Simulation summary

BaTl4As2 in Cmmm by r²SCAN+rVV10 => magnetic moment per atom 0.00 Bohr magnetons per atom
Li2CaBi2 in I4/mmm by DFT (r2SCAN) => magnetic moment per atom 0.00 Bohr magnetons per atom
ZrTeI in Pmmn by vdW-DF3-opt2 => magnetic moment per atom 0.00 Bohr magnetons per atom
Li2Zn3O4 in Pmm2 by hybrid DFT (HSE06) => magnetic moment per atom 0.00 Bohr magnetons per atom
zinc-blende HgS by DFT (r2SCAN) => magnetic moment per atom 0.00 Bohr magnetons per atom
LuSeCl in Pmmn by r²SCAN+rVV10 => magnetic moment per atom 0.00 Bohr magnetons per atom
Ba2UO2Br2F4 in C2/m by DFT (r2SCAN) => magnetic moment per atom 0.00 Bohr magnetons per atom
LiOCN in R3m by r²SCAN+rVV10 => magnetic moment per atom 0.00 Bohr magnetons per atom
LiNiSi2 in Cmcm by DFT-PBE => magnetic moment per atom 0.00 Bohr magnetons per atom
Tl4SnS3 in I4/mcm by r²SCAN+rVV10 => magnetic moment per atom 0.00 Bohr magnetons per atom
NaPd in Pm-3m by DFT (r2SCAN) => magnetic moment per atom 0.00 Bohr magnetons per atom
fresnoite (Ba2TiSi2O8) by DFT-PBEsol => magnetic moment per atom 0.00 Bohr magnetons per atom
CdZrF6 in R-3 by r²SCAN+rVV10 => magnetic moment per atom 0.00 Bohr magnetons per atom
cubic CsCaBr3 by DFT (r2SCAN) => magnetic moment per atom 0.00 Bohr magnetons per atom
PtS2 in P6_3mc by r²SCAN+rVV10 => magnetic moment per atom 0.00 Bohr magnetons per atom
KClF4 in I4/mcm by hybrid DFT (HSE06) => magnetic moment per atom 0.00 Bohr magnetons per atom